Simulation summary

amorphous O60Ga40, F interstitial, averaged over sites, EF = E_VBM, relative to F2 molecules
functional: HSE
remark: this method failed its lab check; a learned potential made the glass
ΔEf (charge state 0): -0.57 eV
ΔEf (charge state -1): 0.46 eV

amorphous InGaZnO4, C on Ga's site, mean over sites, Fermi level at the valence band's top, against graphite and α-Ga
functional: r²SCAN
remark: the same calculation in HSE06 failed its lab check; a learned potential made the glass; only 1 of 6 sites gave a value
ΔEf (charge state 0): 3.24 eV

amorphous O60Y40, F interstitial, averaged over sites, EF = E_VBM, relative to F2 molecules
functional: r²SCAN
remark: the same calculation in HSE06 failed its lab check; a learned potential made the glass
ΔEf (charge state 0): -2.34 eV
ΔEf (charge state -1): -2.05 eV

amorphous O66.67Hf16.67Si16.67, F interstitial, averaged over sites, EF = E_VBM, relative to F2 molecules
functional: HSE
remark: this method failed its lab check; a learned potential made the glass; the carrier often lies away from the defect
ΔEf (charge state 0): -0.80 eV

amorphous O66.67Ti33.33, Ti-site vacancy, EF pinned at the VBM, Ti reservoir: ω-Ti, site-averaged
functional: r²SCAN
remark: the same calculation in HSE06 failed its lab check; a learned potential made the glass
ΔEf (charge state -2): 13.89 eV
ΔEf (charge state -3): 15.66 eV
ΔEf (charge state -4): 16.42 eV

amorphous O57.14Al28.57Mg14.29, O-site vacancy, averaged over sites, EF = E_VBM, relative to O2 molecules
functional: r²SCAN
remark: the same calculation in HSE06 failed its lab check; a learned potential made the glass
ΔEf (charge state +2): 0.86 eV
ΔEf (charge state +1): 3.86 eV
ΔEf (charge state 0): 6.42 eV
ΔEf (charge state -1): 10.96 eV
ΔEf (charge state -2): 15.24 eV

amorphous O62.5Al25Hf12.5, Al-site vacancy, site average, EF = Ev, relative to fcc Al metal
functional: r²SCAN
remark: the same calculation in HSE06 failed its lab check; a learned potential made the glass
ΔEf (charge state -1): 11.48 eV
ΔEf (charge state -2): 12.44 eV
ΔEf (charge state -3): 13.53 eV

amorphous LaAlO3, Ge on Al's site, mean over sites, Fermi level at the valence band's top, against Ge and fcc Al
functional: r²SCAN
remark: the same calculation in HSE06 failed its lab check; a learned potential made the glass
ΔEf (charge state +1): 1.95 eV
ΔEf (charge state 0): 5.50 eV
ΔEf (charge state -1): 7.43 eV

amorphous ZrO2, Cl on O's site, mean over sites, Fermi level at the valence band's top, against Cl2 molecules and O2 molecules
functional: HSE
remark: this method failed its lab check; a learned potential made the glass; the carrier often lies away from the defect
ΔEf (charge state 0): 3.67 eV
ΔEf (charge state -1): 8.19 eV

amorphous O60La40, K interstitial, site average, Fermi energy at the valence-band edge, relative to body-centred cubic potassium
functional: r²SCAN
remark: the same calculation in HSE06 failed its lab check; a learned potential made the glass
ΔEf (charge state +1): -1.58 eV
ΔEf (charge state 0): 1.70 eV

amorphous O75W25, Sb atom occupying a W site, site-mean value, εF = 0 at VBM, reference phases: antimony (rhombohedral), tungsten (bcc)
functional: r²SCAN
remark: the same calculation in HSE06 failed its lab check; a learned potential made the glass
ΔEf (charge state 0): 5.30 eV
ΔEf (charge state -1): 5.95 eV
ΔEf (charge state -2): 8.71 eV
ΔEf (charge state -3): 10.39 eV

amorphous O66.67Ge33.33, La atom occupying a Ge site, site-averaged, EF at the VBM, relative to dhcp La and elemental Ge
functional: r²SCAN
remark: the same calculation in HSE06 failed its lab check; a learned potential made the glass
ΔEf (charge state 0): -2.71 eV
ΔEf (charge state -1): -1.17 eV